crystal	space group	theory	mean atomic volume [Å3/atom]
C₁₆CdCs₄	P-3m1, No. 164	r2SCAN	24.7